Computed values

LiNaO [P6_3/mmc, no. 194] | vdW-DF3-opt2 | net spin moment 0.00 Bohr magnetons per atom
ZnSrGeS4 [I-4, no. 82] | DFT-PBEsol | net spin moment 0.00 Bohr magnetons per atom
BNH [P3m1, no. 156] | r2SCAN+D4 | net spin moment 0.00 Bohr magnetons per atom
FeSeS [P2_1/c, no. 14] | DFT-r2SCAN | net spin moment 0.00 Bohr magnetons per atom
BiSnLa [Cmcm, no. 63] | DFT-PBE | net spin moment 0.00 Bohr magnetons per atom
AlPtRhLi [F-43m, no. 216] | DFT-PBEsol | net spin moment 0.00 Bohr magnetons per atom
AlNb4C3 MAX phase | DFT-r2SCAN | net spin moment 0.00 Bohr magnetons per atom
Al2BaTe4 [P4/nbm, no. 125] | r2SCAN+rVV10 | net spin moment 0.00 Bohr magnetons per atom
Pt5GeP [P4/mmm, no. 123] | DFT-r2SCAN | net spin moment 0.00 Bohr magnetons per atom
ThPtTe [P4/nmm, no. 129] | DFT-PBE | net spin moment 0.00 Bohr magnetons per atom
AuCuLu2Se4 [P3m1, no. 156] | DFT-HSE06 | net spin moment 0.00 Bohr magnetons per atom
Ca2ErGa3 [Cmcm] | DFT-r2SCAN (remark: 4f moments left out) | net spin moment 0.00 Bohr magnetons per atom
CuN3 [Cmcm, no. 63] | DFT-r2SCAN | net spin moment 0.00 Bohr magnetons per atom
ScRbBr3 [P6_3/mmc, no. 194] | r2SCAN+rVV10 | net spin moment 0.00 Bohr magnetons per atom
Sn2BiNaTe4 [Cmmm, no. 65] | r2SCAN+rVV10 | net spin moment 0.00 Bohr magnetons per atom
TiZn2O4 [Imma, no. 74] | DFT-r2SCAN | net spin moment 0.00 Bohr magnetons per atom
LiBe3AlS5 [C2221] | DFT-r2SCAN | net spin moment 0.00 Bohr magnetons per atom
TiYO3Br [C2/m, no. 12] | DFT-r2SCAN | net spin moment 0.00 Bohr magnetons per atom
Ni2ThP2 [I4/mmm, no. 139] | DFT-r2SCAN | net spin moment 0.00 Bohr magnetons per atom
OsAgO2Cl2 [Amm2, no. 38] | DFT-r2SCAN | net spin moment 0.00 Bohr magnetons per atom
BiSrLi [P4/nmm, no. 129] | DFT-HSE06 | net spin moment 0.00 Bohr magnetons per atom
CrPS [Pmn2_1, no. 31] | r2SCAN+rVV10 | net spin moment 1.00 Bohr magnetons per atom
TiNa2O3 [C2/c, no. 15] | r2SCAN+rVV10 | net spin moment 0.00 Bohr magnetons per atom
ThTiCo2Ge4 [Immm] | DFT-r2SCAN | net spin moment 0.00 Bohr magnetons per atom
D023 Cu3Zn [I4/mmm] | DFT-r2SCAN | net spin moment 0.00 Bohr magnetons per atom
Al3Zn2Sb3Te2 [C2, no. 5] | r2SCAN+rVV10 | net spin moment 0.00 Bohr magnetons per atom
AlZnPd2 [Fm-3m, no. 225] | DFT-r2SCAN | net spin moment 0.00 Bohr magnetons per atom
BeNiCoSi [F-43m, no. 216] | DFT-r2SCAN | net spin moment 0.31 Bohr magnetons per atom
SiAsCl [Pnnm, no. 58] | r2SCAN+D4 | net spin moment 0.00 Bohr magnetons per atom
antifluorite Be2B | DFT-PBE | net spin moment 0.00 Bohr magnetons per atom
Zr2Sn [P4/nmm] | DFT-PBE | net spin moment 0.00 Bohr magnetons per atom
Sn2AuSc2Li [P-4m2, no. 115] | r2SCAN+rVV10 | net spin moment 0.00 Bohr magnetons per atom